First-principles data

1. rhombohedral LaAlO3 [R-3c], vacancy of Al next to a vacancy of O: HSE06 (remark: a level of v_Al–v_O may be missing) binding energy E_b (energy cost of separating the pair) for Fermi level in the middle of the gap 1.89 eV, binding energy E_b (energy cost of separating the pair) for Fermi level at the conduction band minimum 0.35 eV
2. tetragonal AuPt2Mg3 [P4/mmm]: r2SCAN electric field gradient V_zz at Pt 12.8 ×10²¹ V/m², asymmetry parameter of the electric field gradient at Pt 0.00, electric field gradient V_zz at Au 9.00 ×10²¹ V/m², asymmetry parameter of the electric field gradient at Au 0.00, Au quadrupolar coupling magnitude 119 MHz, max. NQR freq. (Au) 59.5 MHz
3. rhombohedral PdIr2Co [R-3m]: r2SCAN electric field gradient V_zz at Ir 4.11 ×10²¹ V/m², asymmetry parameter of the electric field gradient at Ir 0.00
4. orthorhombic Pu2CoHgO8 [Cmmm]: r2SCAN+U electric field gradient V_zz at Hg -51.8 ×10²¹ V/m², asymmetry parameter of the electric field gradient at Hg 0.09, Hg quadrupolar coupling magnitude 485 MHz, max. NQR freq. (Hg) 243 MHz
5. Hf2VPt [P4/mmm]: r2SCAN + spin-orbit coupling MAE density -4.36 MJ/m³, magnetocrystalline anisotropy energy -2.0 meV per magnetic atom
6. orthorhombic VErO3 [Pnma]: r2SCAN+U opposite-spin valence band edge below the VBM 2.40 eV, E_CBM(opposite spin) − E_CBM 0.96 eV
7. tetragonal Au4LaGe2 [P4_2/mnm]: r2SCAN Au quadrupolar coupling magnitude 48.3 MHz, max. NQR freq. (Au) 27.5 MHz
8. monoclinic AuCuF6 [P2_1/c]: r2SCAN root-mean-square displacement of copper atoms along a at 298 K 0.080 Å, u_rms(Cu) along b at 298 K 0.078 Å, root mean square atomic displacement (Cu, ∥ c, 298 K) 0.081 Å, root-mean-square displacement of gold atoms along a at 298 K 0.077 Å, u_rms(Au) along b at 298 K 0.076 Å, root mean square atomic displacement (Au, ∥ c, 298 K) 0.078 Å
9. orthorhombic IrPdTe3 [Cmc2_1]: r2SCAN Ir quadrupolar coupling magnitude 112 MHz, max. NQR freq. (Ir) 62.1 MHz
10. trigonal Ge2As2Te5 [P-3m1], electron transport: HSE06 + spin-orbit coupling maximum power factor divided by relaxation time at 300 K 36 ×10¹⁰ W/(m K² s), maximum power factor divided by relaxation time at 600 K 110 ×10¹⁰ W/(m K² s), maximum power factor divided by relaxation time at 900 K 180 ×10¹⁰ W/(m K² s)
11. SrZrN2 (10-14) deposited on CaO (100): r2SCAN+rVV10 with HSE06 band edges VBM of SrZrN2 relative to CaO 2.37 eV, CBM of SrZrN2 relative to CaO -1.79 eV
12. Hf2AuSi2 [P4/mbm]: r2SCAN electric field gradient V_zz at Au -6.20 ×10²¹ V/m², asymmetry parameter of the electric field gradient at Au 0.00
13. tetragonal FeSc2La [P4/mmm]: r2SCAN + spin-orbit coupling MAE density 0.18 MJ/m³, magnetocrystalline anisotropy energy 0.10 meV per magnetic atom
14. monoclinic MnBi2F8 [C2/m]: r2SCAN + spin-orbit coupling m_orb(Mn) for M ∥ [0.97 −0.02 1] 0.002 Bohr magnetons, m_orb(Mn) for M ∥ [0 1 0.10] 0.002 Bohr magnetons
15. rhombohedral Y5S4 [R-3m]: r2SCAN C44 32.9 GPa, C14 2.1 GPa
16. rhombohedral Al4ZnAs4Se [R3m]: HSE06 + spin-orbit coupling intrinsic carrier concentration at 900 K 2.1e+14 per cm³
17. orthorhombic-I HfO2 [Pbca], niobium replacing hafnium (Nb_Hf): r2SCAN with HSE06 band edges classical nonradiative hole-trapping barrier (defect charge 0 before capture) 2.85 eV
18. tetragonal CuLaOTe [P4/nmm], at the r2SCAN geometry: G0W0@PBE calculated energy gap 2.33 eV [measured: band gap 2.4 eV (indirect)]
19. monoclinic In5Fe2Zr4 [P2/m]: r2SCAN + spin-orbit coupling m_orb(Fe) for M ∥ [1 0 −0.31] 0.045 Bohr magnetons
20. hexagonal Al3LuC3 [P6_3/mmc]: HSE06 + spin-orbit coupling σ/τ at zero doping and T = 300 K 3.1e-06 ×10¹⁸ per Ω m s
21. orthorhombic HgAcCsSe3 [Cmcm]: r2SCAN+rVV10 Hg quadrupolar coupling magnitude 214 MHz, max. NQR freq. (Hg) 108 MHz
22. orthorhombic PtHo2 [Pnma]: r2SCAN electric field gradient V_zz at Pt 15.7 ×10²¹ V/m², asymmetry parameter of the electric field gradient at Pt 0.47
23. monoclinic Se2S [P2_1]: r2SCAN+rVV10 one-dimensional rms displacement of Se atoms at 298 K 0.145 Å, one-dimensional rms displacement of S atoms at 298 K 0.150 Å
24. tetragonal In3AuBa4 [P4/mmm], 197Au Mössbauer resonance: r2SCAN electric quadrupole splitting at the gold nucleus -0.89 mm/s, electric field gradient V_zz at Au -8.35 ×10²¹ V/m², asymmetry parameter of the electric field gradient at Au 0.00
25. tetragonal Cr2YGdO8 [I-4m2]: HSE06 calculated smallest valence-to-conduction band separation at the same k-point 2.22 eV
26. rhombohedral CeRbSeS [R3m]: HSE06 calculated smallest valence-to-conduction band separation at the same k-point 3.07 eV
27. tetragonal Ga2PtNiLa [P4/nmm]: r2SCAN electric field gradient V_zz at Pt 2.39 ×10²¹ V/m², asymmetry parameter of the electric field gradient at Pt 0.00
28. bcc Na: vdW-DF-cx orientation-averaged shear modulus G 2.64 GPa, E (polycrystalline average) 7.04 GPa, aggregate Poisson's ratio 0.332, single-crystal elastic constant C11 7.9 GPa, single-crystal elastic constant C12 6.5 GPa, single-crystal elastic constant C13 6.5 GPa [measured: shear modulus 2.53 GPa (bcc, 298 K), Young's modulus 6.8 GPa (bcc), Poisson's ratio 0.34 (bcc, 298 K, annealed), C11 7.32 GPa (single crystal, 298 K), C12 6.2 GPa (single crystal, 298 K, adiabatic)]
29. monoclinic PtAgF6 [C2/m]: r2SCAN shifted to the HSE06 gap linear absorption coefficient (direct transitions, 589 nm) 35 per μm
30. orthorhombic GaIn2Ir2 [Immm]: r2SCAN electric field gradient V_zz at Ir -22.0 ×10²¹ V/m², asymmetry parameter of the electric field gradient at Ir 0.36, Ir quadrupolar coupling magnitude 433 MHz, max. NQR freq. (Ir) 221 MHz
31. MoGe2 [Pnma], holes: r2SCAN + spin-orbit coupling (remark: The undoped crystal's own electrons and holes change the coefficient by 10 μV/K or more up to 10²¹ per cm³ at 300 K, up to 10²¹ at 600 K and up to 10²¹ at 900 K, and the second set's often at heavier doping and lower temperature too. Those values, of which some even have their sign reversed, hang on the overlap, and on giving electrons and holes the same relaxation time) Seebeck coefficient (1e+19 cm⁻³ doping, 600 K) 2 uV/K
32. hexagonal SiC [P6_3mc], electron transport: r2SCAN + spin-orbit coupling Seebeck coefficient (1e+18 cm⁻³ doping, 900 K) -642 uV/K, Seebeck coefficient (1e+19 cm⁻³ doping, 900 K) -444 uV/K, Seebeck coefficient (1e+20 cm⁻³ doping, 900 K) -252 uV/K, Seebeck coefficient (1e+21 cm⁻³ doping, 900 K) -90 uV/K